Simulation summary

Task: estimate the SevenNet-l3i5 (machine-learned potential) result for a neutral Sc-on-Ir antisite in Sc2IrO6 in P42/mnm (36-atom cell, from the pure elements).
Answer: formation energy E_f -3.74 eV

Task: estimate the PET-OMat-S (machine-learned potential) result for PdRuZr2 in P4/mmm.
Answer: elastic stiffness c44 35.96 GPa, Hill-averaged Poisson ratio 0.392, aggregate compressional wave velocity VP 4.700 km s⁻¹, vt (polycrystal) 1.978 km s⁻¹ and ΘD (elastic) 253.2 K